Calculations on a (112̄0) slab of Ta₂GaC MAX phase [P6₃/mmc, hexagonal] (film 6.2 angstroms in thickness) with PET-OMat-S (machine-learned potential) yield a surface energy of 2.46 J/m².
With vdW-DF-cx, we obtain for MoReS4 [Pm] a density of states within about 0.2 eV of the Fermi level of 0.475 states/eV per atom.
Calculations on orthorhombic HfSi₃O₈ [Immm, orthorhombic] with SevenNet-l3i5 (machine-learned potential) (remark: doubtful: the cell and its end members may not have kept one structure) yield an energy of mixing from SiO2 and HfO2 in the P42/mnm structure of 150.2 meV/atom.
With GGA-PBEsol, we obtain for triclinic Pb₂AlGa₃O₈ [P1, triclinic] an energy of mixing from PbGa2O4 and PbAl2O4 in the Ama2 structure of 2.716 meV/atom.
With revPBE+D3(BJ), we obtain for a (112̄0) slab of CuPt-ordered GaAlAs₂ [R3m, rhombohedral] (film 12.1 angstroms in thickness) a calculated band gap of 0.98 eV.
Calculations on a neutral Al vacancy defect in tetragonal In₂AlSb₃ [I4̄m2, tetragonal] (30 atoms per supercell) with GGA-PBE yield a mean outward shift of the defect site's first shell of neighbours of -0.235 Å and a largest shift of a host atom of 0.249 Å.
Calculations on the (10-10) surface of wurtzite HgTe [P63mc] (15.9 Å film) with r2SCAN meta-GGA yield a surface energy of 0.12 J/m².
Calculations on the (110) surface of Pt2Pd4GeSi2 [Amm2] (6.9 Å film) with GGA-PBEsol yield a work function of 4.74 eV.